First-principles data

fluorinated w-ZnO(10-10) (11.9 F/nm²), reaction ZnH* + F* + SiH4(g) → ZnH2* + SiH3F(g) at a top Zn atom (originally bonded to 4 F and 1 O), in-plane supercell area: 1.34 nm2 / RPBE//r²SCAN+rVV10 (remark: not checked against measurements; a state may be metastable; the surface is metastable, as it has a lower form) / reaction energy of the ligand uptake step -0.55 eV
LaF$_3$(0001) surface, reaction La* + F* + HNMe2(g) → La(NMe2)* + HF(g) at a top La atom (originally bonded to 9 F), in-plane supercell area: 1.33 nm2 / HSE06-D3(BJ)//r²SCAN+rVV10 (remark: not checked against measurements) / reaction energy of the ligand uptake step 1.67 eV
ZnF2(110), reaction Zn* + F* + Ga(NMe2)3(g) → Zn(NMe2)* + GaF(NMe2)2(g) at a top Zn atom (originally bonded to 5 F), 1.65 nm² cell / r²SCAN+rVV10 (remark: not checked against measurements) / reaction energy of the ligand uptake step 0.23 eV
alpha-AlF$_3$ (01-12) slab with one surplus AlF$_3$ formula unit on the surface, reaction AlBr2* + F* + HBr(g) → AlBr3* + HF(g) at the added Al atom (originally bonded to 5 F), in-plane supercell area: 1.92 nm2 / r²SCAN+rVV10 (remark: not checked against measurements; a state may be metastable) / reaction energy of the ligand uptake step 0.53 eV
amorphous HfO$_2$ with an unpassivated surface, reaction Hf(CH3COO)3* + CH3COOH(g) → Hf(CH3COO)4* + H* (on O) at a top Hf atom (originally bonded to 5 O), in-plane supercell area: 1.19 nm2 / HSE06-D3(BJ)//r²SCAN+rVV10 (remark: not checked against measurements; a state may be metastable; crowded by its periodic images; one patch of a glass that a learned potential made) / reaction energy of the ligand uptake step -1.20 eV
amorphous Al2O3 with 7.2 F per nm², reaction Al* + F* + Ga(NMe2)3(g) → Al(NMe2)* + GaF(NMe2)2(g) at a top Al atom (originally bonded to 2 O and 2 F), 1.11 nm² cell / RPBE//r²SCAN+rVV10 (remark: not checked against measurements; one patch of a glass that a learned potential made; the surface is metastable, as it has a lower form) / reaction energy of the ligand uptake step 0.38 eV
glassy AlOF, reaction Al(CH3)* + F* + CH4(g) → Al(CH3)2* + HF(g) at a top Al atom (originally bonded to 4 F and 2 O), restructured surface, 1.39 nm² supercell / RPBE//r²SCAN+rVV10 (remark: not checked against measurements; a state may be metastable; one site of one small amorphous model) / reaction energy of the ligand uptake step 3.03 eV
fluorinated monoclinic ZrO2(-111), with 18.0 F per nm², reaction Zr(C2H5)* + F* + Zn(C2H5)2(g) → Zr(C2H5)2* + ZnF(C2H5)(g) at a top Zr atom (originally bonded to already come out onto the surface, 6.4 Å from its site, and has 6 F), in a rebuilt form of the surface, 1.33 nm² cell / ωB97M-V//r²SCAN+rVV10 (remark: not checked against measurements; includes a rearrangement of the surface; the surface has many rebuilt forms, and lower ones may exist; the surface is metastable, as it has a lower form) / reaction energy of the ligand uptake step 1.33 eV
CuCl$_2$(001) surface, reaction Cu* + NMe3(g) → Cu(NMe3)* at a top Cu atom (originally bonded to 4 Cl), in-plane supercell area: 1.67 nm2 / RPBE//r²SCAN+rVV10 (remark: not checked against measurements; a lower magnetic state may exist; a state may be metastable; its electronic state is in doubt) / reaction energy of the ligand uptake step 0.35 eV
β-ZrF4(100), reaction Zr(CH3)2* + F* + CH4(g) → Zr(CH3)3* + HF(g) at a top Zr atom (originally bonded to 6 F), 1.54 nm² cell / r²SCAN+rVV10 (remark: not checked against measurements) / reaction energy of the ligand uptake step 3.13 eV
InF$_3$(01-12) surface, reaction In(HCOO)* + F* + HCOOH(g) → In(HCOO)2* + HF(g) at a top In atom (originally bonded to 6 F), in-plane supercell area: 1.17 nm2 / r²SCAN+rVV10 (remark: not checked against measurements; a state may be metastable) / reaction energy of the ligand uptake step -0.17 eV
NiCl$_2$(10-14) surface, reaction Ni* + Cl* + CF3COOH(g) → Ni(CF3COO)* + HCl(g) at a top Ni atom (originally bonded to 5 Cl), in-plane supercell area: 1.44 nm2 / HSE06-D3(BJ)//r²SCAN+rVV10 (remark: not checked against measurements) / reaction energy of the ligand uptake step 0.48 eV
clean (100) surface of NiO, reaction Ni(acnac)* + Hacnac(g) → Ni(acnac)2* + H* (on O) (acnac = 4-iminopent-2-en-2-olate) at a top Ni atom (originally bonded to 5 O), in-plane supercell area: 1.38 nm2 / HSE06-D3(BJ)//r²SCAN+rVV10 (remark: not checked against measurements) / reaction energy of the ligand uptake step -1.59 eV
β-ZrF4(100), reaction Zr* + F* + HBr(g) → ZrBr* + HF(g) at a top Zr atom (originally bonded to 6 F), 1.54 nm² cell / HSE06-D3(BJ)//r²SCAN+rVV10 (remark: not checked against measurements) / reaction energy of the ligand uptake step 0.14 eV
Ir(111) with an adatom, reaction Ir(hfac)2* + Hhfac(g) → Ir(hfac)3* + 0.5 H2(g) at the added Ir atom (originally bonded to 3 Ir), 1.59 nm² cell / r²SCAN+rVV10 (remark: not checked against measurements) / reaction energy of the ligand uptake step -0.77 eV
HfF4(100), reaction Hf* + PEt3(g) → Hf(PEt3)* at a top Hf atom (originally bonded to 6 F), 1.52 nm² cell / RPBE//r²SCAN+rVV10 (remark: not checked against measurements) / reaction energy of the ligand uptake step -0.46 eV
fluorinated (111) surface of cubic bixbyite In$_2$O$_3$, 3.4 F atoms/nm², reaction In* + F* + C2H6(g) → In(C2H5)* + HF(g) at a top In atom (originally bonded to 3 O and 3 F), in-plane supercell area: 1.78 nm2 / rev-vdW-DF2//r²SCAN+rVV10 (remark: not checked against measurements; a state may be metastable) / reaction energy of the ligand uptake step 1.89 eV
GaF$_3$(01-12), fivefold site, reaction Ga(OCH3)2* + F* + CH3OH(g) → Ga(OCH3)3* + HF(g) at a top Ga atom (originally bonded to 5 F), in-plane supercell area: 2.01 nm2 / rev-vdW-DF2//r²SCAN+rVV10 (remark: not checked against measurements; a state may be metastable) / reaction energy of the ligand uptake step 0.53 eV
ScF$_3$(100), fivefold site, reaction Sc* + PMe3(g) → Sc(PMe3)* at a top Sc atom (originally bonded to 5 F), in-plane supercell area: 1.62 nm2 / RPBE//r²SCAN+rVV10 (remark: not checked against measurements) / reaction energy of the ligand uptake step -0.74 eV
pristine β-Ga$_2$O$_3$(010), reaction Ga* + CH3COOH(g) → Ga(CH3COO)* + H* (on O) at a top Ga atom (originally bonded to 3 O), in-plane supercell area: 1.37 nm2 / rev-vdW-DF2//r²SCAN+rVV10 (remark: not checked against measurements; the surface is metastable, as it has a lower form) / reaction energy of the ligand uptake step -3.11 eV
MgF$_2$(110) surface, reaction Mg* + NH3(g) → Mg(NH3)* at a top Mg atom (originally bonded to 5 F), in-plane supercell area: 1.58 nm2 / ωB97M-V//r²SCAN+rVV10 (remark: not checked against measurements) / reaction energy of the ligand uptake step -1.37 eV
SnF$_4$(001) surface, reaction Sn* + F* + Hhfac(g) → Sn(hfac)* + HF(g) at a top Sn atom (originally bonded to 6 F), in-plane supercell area: 1.65 nm2 / RPBE//r²SCAN+rVV10 (remark: not checked against measurements) / reaction energy of the ligand uptake step 1.02 eV
LaCl3(10-10), reaction La(acac)2* + Cl* + Hacac(g) → La(acac)3* + HCl(g) at a top La atom (originally bonded to 8 Cl), 1.96 nm² cell / RPBE//r²SCAN+rVV10 (remark: not checked against measurements) / reaction energy of the ligand uptake step 1.18 eV